* tetragonal Mg₅Zr₃ (P4/mmm): r2SCAN net moment 0.00 μB/atom
* tetragonal Ag₂MgSiSe₄ (I4̄): HSE06 net moment 0.00 μB/atom
* monoclinic SnIr₂O₆ (C2/m): r2SCAN+rVV10 net moment 0.00 μB/atom
* hexagonal La₃ZnAlS₇ (P6₃): HSE06 net moment 0.00 μB/atom
* Cu6Zn2Ge (P-1): r2SCAN net moment 0.00 μB/atom
* tetragonal SrCdO₂ (P4/mmm): r2SCAN net moment 0.00 μB/atom
* orthorhombic TaPd₂ (Immm): r2SCAN net moment 0.00 μB/atom
* CaGa2 (P63/mmc): PBEsol net moment 0.00 μB/atom
* CdGa2GeN4 (I-42m): r2SCAN net moment 0.00 μB/atom
* CsLaMgTe3 (Cmcm): r2SCAN+rVV10 net moment 0.00 μB/atom
* CdZn3O4 (P3m1): HSE06 net moment 0.00 μB/atom
* monoclinic Cu₂ZnSiTeS₃ (Cm): HSE06+D3 net moment 0.00 μB/atom